First-principles data

Na2Ga2GeS6 [Fdd2, #43] / DFT-r2SCAN (remark: signs depend on the cell's orientation) / Pockels coefficient (r51) -1.39 pm/V / Pockels coefficient (r13) -0.70 pm/V / Pockels coefficient (r23) 0.49 pm/V / Pockels coefficient (r42) 0.44 pm/V / Pockels coefficient (r33) 0.15 pm/V
Ag2AlAsS4 [P1, #1] / DFT-r2SCAN (remark: signs depend on the cell's orientation) / Pockels coefficient (r32) 3.62 pm/V / Pockels coefficient (r43) 3.53 pm/V / Pockels coefficient (r53) 2.72 pm/V / Pockels coefficient (r51) 2.15 pm/V / Pockels coefficient (r61) -1.86 pm/V / Pockels coefficient (r42) -1.62 pm/V
Ga2Te2Se [Cc, #9] / r2SCAN and r2SCAN+rVV10 (remark: signs depend on the cell's orientation) / Pockels coefficient (r42) -1.77 pm/V / Pockels coefficient (r62) 0.53 pm/V / Pockels coefficient (r23) -0.01 pm/V / Pockels coefficient (r21) 0.00 pm/V
Mg2Mo3O8 [P6_3mc, #186] / r2SCAN and r2SCAN+U (remark: signs depend on the cell's orientation) / Pockels coefficient (r51) 3.15 pm/V / Pockels coefficient (r13) 1.47 pm/V / Pockels coefficient (r33) -1.05 pm/V
LiCdPO4 [Pna2_1, #33] / DFT-r2SCAN (remark: signs depend on the cell's orientation) / Pockels coefficient (r23) -1.31 pm/V / Pockels coefficient (r13) -0.66 pm/V / Pockels coefficient (r42) -0.30 pm/V / Pockels coefficient (r33) -0.26 pm/V / Pockels coefficient (r51) -0.16 pm/V
BiIn3S4 [Cc, #9] / r2SCAN and r2SCAN+rVV10 (remark: signs depend on the cell's orientation) / Pockels coefficient (r33) -5.93 pm/V / Pockels coefficient (r11) -4.64 pm/V / Pockels coefficient (r21) 4.61 pm/V / Pockels coefficient (r13) -4.42 pm/V / Pockels coefficient (r62) 4.28 pm/V / Pockels coefficient (r23) -4.25 pm/V
PtGeSe [Pca21] / DFT-r2SCAN (remark: signs depend on the cell's orientation) / Pockels coefficient (r23) -0.92 pm/V / Pockels coefficient (r33) -0.72 pm/V / Pockels coefficient (r51) 0.44 pm/V / Pockels coefficient (r13) 0.23 pm/V / Pockels coefficient (r42) -0.22 pm/V
SbP5 [Cm] / r2SCAN and r2SCAN+rVV10 (remark: signs depend on the cell's orientation) / Pockels coefficient (r33) 16.8 pm/V / Pockels coefficient (r31) -9.37 pm/V / Pockels coefficient (r11) -4.26 pm/V / Pockels coefficient (r53) -2.27 pm/V / Pockels coefficient (r51) 1.45 pm/V / Pockels coefficient (r13) 0.93 pm/V